The reaction HfCl3* + F* + HCl(g) → HfCl4* + HF(g) at a top Hf atom (originally bonded to 6 F) on HfF4(-111) (1.78 nm² cell) was studied in HSE06-D3(BJ)//r2SCAN+rVV10 (remark: not checked against measurements; a state may be metastable), where its reaction energy for uptake of the ligand equals 0.74 eV. Within r2SCAN+rVV10, the reaction Ga* + F* + HNMe2(g) → Ga(NMe2)* + HF(g) at a top Ga atom (originally bonded to 6 F) on GaF3(01-12) at its sixfold site (2.01 nm² cell) (remark: not checked against measurements; a state may be metastable) is found to have a reaction energy for uptake of the ligand of 0.20 eV. The reaction Sn(Me2amd)2* + H(Me2amd)(g) → Sn(Me2amd)3* + H* (on O) (Me2amd = N,N'-dimethylacetamidinate) at a top Sn atom (originally bonded to 5 O) on clean rutile SnO2(110) surface (simulation cell with a 1.29 nm² cross-section parallel to the surface) was studied in RPBE//r2SCAN+rVV10 (remark: not checked against measurements; a state may be metastable; sensitive to the slab's thickness), where its reaction energy for uptake of the ligand equals 0.15 eV. The reaction Al(OiPr)* + F* + iPrOH(g) → Al(OiPr)2* + HF(g) at a top Al atom (originally bonded to 5 F) on α-AlF3(01-12) at its fivefold site (1.92 nm² cell) was studied in r2SCAN+rVV10 (remark: not checked against measurements; a state may be metastable), where its reaction energy for uptake of the ligand equals 1.02 eV.